Calculated properties

## tetragonal ZrRhCuSi$_{2}$ (I$\bar{4}$m2, No. 119), (100) slab, 7.5 Å thick film
r2SCAN results
mean NN distance: 2.411 angstrom
slab thickness between the outermost nuclei: 6.115 angstrom
smallest interatomic separation: 2.266 angstrom

## Hf4AlC2Te (P-6m2), (11-20) surface, 8.4 Å film
r2SCAN results
mean NN distance: 2.352 angstrom
slab thickness between the outermost nuclei: 8.391 angstrom
smallest interatomic separation: 2.165 angstrom

## tetragonal MnFeSn$_{4}$ (I422, No. 97), (100) slab, 9.7 Å thick film
PBEsol results
mean NN distance: 2.620 angstrom
slab thickness between the outermost nuclei: 8.780 angstrom
smallest interatomic separation: 2.578 angstrom

## CaMgSb$_{2}$, thin (100)-oriented layer, thickness ≈ 9 Å, indexed as {100} in the underlying tetragonal cell, Li substituted for the outermost Mg
PBEsol results
mean NN distance: 2.909 angstrom
geometric thickness (center to center of the outermost atoms): 6.814 angstrom
nearest-neighbor distance between a substituted site and the rest of the film: 2.770 angstrom

## monoclinic In$_{2}$GaAlTe$_{4}$ (C2, No. 5), (100) slab, 17.6 Å thick film
r2SCAN results
mean NN distance: 2.756 angstrom
slab thickness between the outermost nuclei: 17.87 angstrom
smallest interatomic separation: 2.528 angstrom

## Ge6SnSe8 (R-3), sheet, 1 layer
r2SCAN+rVV10 results
mean NN distance: 2.529 angstrom
geometric thickness (center to center of the outermost atoms): 2.956 angstrom
lattice parameter a: 9.160 angstrom

## tetragonal TiTa$_{2}$Ru$_{4}$Al (P4/mmm, No. 123), (110) slab, 4.4 Å thick film
r2SCAN results
mean NN distance: 2.532 angstrom
slab thickness between the outermost nuclei: 2.284 angstrom
smallest interatomic separation: 2.520 angstrom

## Zr3N2 (R3m), (11-20) surface, 4.8 Å film
r2SCAN results
mean NN distance: 2.101 angstrom
slab thickness between the outermost nuclei: 3.264 angstrom
smallest interatomic separation: 1.987 angstrom

## tetragonal TiMoCu (P4/nmm, No. 129), (100) slab, 7.8 Å thick film
r2SCAN results
mean NN distance: 2.567 angstrom
slab thickness between the outermost nuclei: 6.108 angstrom
smallest interatomic separation: 2.473 angstrom

## orthorhombic rubidium metavanadate (RbVO$_{3}$) (Pbcm, No. 57), (010) slab, 17.0 Å thick film
r2SCAN results
mean NN distance: 1.931 angstrom
slab thickness between the outermost nuclei: 16.27 angstrom
smallest interatomic separation: 1.632 angstrom

## tetragonal ordered CdSe$_{0.8}$Te$_{0.2}$ (I$\bar{4}$, No. 82), (100) slab, 4.9 Å thick film
HSE06 results
mean NN distance: 2.544 angstrom
slab thickness between the outermost nuclei: 4.101 angstrom
smallest interatomic separation: 2.478 angstrom

## indium vanadate-V, (001) slab, 9.8 Å thick film
r2SCAN results
mean NN distance: 1.819 angstrom
slab thickness between the outermost nuclei: 9.163 angstrom
smallest interatomic separation: 1.675 angstrom

## 1T-HfSe2 (P-3m1), sheet, 4 layers
r2SCAN+D3(BJ) results
mean NN distance: 2.663 angstrom
geometric thickness (center to center of the outermost atoms): 21.73 angstrom
average layer-to-layer distance: 6.207 angstrom

## rhombohedral Y$_{2}$NO (R$\bar{3}$m, No. 166), (10$\bar{1}$0) slab, 9.8 Å thick film
r2SCAN results
mean NN distance: 2.274 angstrom
slab thickness between the outermost nuclei: 8.870 angstrom
smallest interatomic separation: 2.090 angstrom

## AgSbS2 (Pnma), (100) surface, 15.4 Å film
HSE06 results
mean NN distance: 2.496 angstrom
slab thickness between the outermost nuclei: 13.96 angstrom
smallest interatomic separation: 2.401 angstrom

## tetragonal Pd$_{4}$Au$_{3}$Al (I4/mmm, No. 139), (100) slab, 4.1 Å thick film
r2SCAN results
mean NN distance: 2.602 angstrom
slab thickness between the outermost nuclei: 3.144 angstrom
smallest interatomic separation: 2.464 angstrom

## tetragonal Zr$_{4}$ZnSb (P4/mcc, No. 124), (101) slab, 6.5 Å thick film
r2SCAN results
mean NN distance: 2.817 angstrom
slab thickness between the outermost nuclei: 5.326 angstrom
smallest interatomic separation: 2.694 angstrom

## perovskite YGaO$_{3}$ (Pnma, No. 62), (100) slab, 8.3 Å thick film
HSE06 results
mean NN distance: 1.985 angstrom
slab thickness between the outermost nuclei: 7.276 angstrom
smallest interatomic separation: 1.872 angstrom

## tetragonal Sc$_{4}$PdGa$_{3}$ (P4/mmm, No. 123), (110) slab, 4.7 Å thick film
r2SCAN results
mean NN distance: 2.791 angstrom
slab thickness between the outermost nuclei: 2.684 angstrom
smallest interatomic separation: 2.660 angstrom

## C14 Laves phase TiCr$_{2}$, (10$\bar{1}$0) slab, 4.2 Å thick film
r2SCAN results
mean NN distance: 2.350 angstrom
slab thickness between the outermost nuclei: 2.610 angstrom
smallest interatomic separation: 2.109 angstrom

## trigonal Pt$_{3}$Pd$_{2}$Zn$_{4}$ (P$\bar{3}$m1, No. 164), (11$\bar{2}$0) slab, 6.4 Å thick film
r2SCAN results
mean NN distance: 2.556 angstrom
slab thickness between the outermost nuclei: 4.501 angstrom
smallest interatomic separation: 2.518 angstrom

## hexagonal FePt$_{2}$ (P$\bar{6}$2m, No. 189), (10$\bar{1}$0) slab, 12.7 Å thick film
r2SCAN results
mean NN distance: 2.600 angstrom
slab thickness between the outermost nuclei: 11.00 angstrom
smallest interatomic separation: 2.528 angstrom

## orthorhombic V$_{2}$MoB$_{4}$ (Immm, No. 71), (100) slab, 6.0 Å thick film
r2SCAN results
mean NN distance: 1.960 angstrom
slab thickness between the outermost nuclei: 4.588 angstrom
smallest interatomic separation: 1.738 angstrom

## orthorhombic NbRh$_{5}$ (Cmmm, No. 65), (100) slab, 3.8 Å thick film
r2SCAN results
mean NN distance: 2.560 angstrom
slab thickness between the outermost nuclei: 1.811 angstrom
smallest interatomic separation: 2.527 angstrom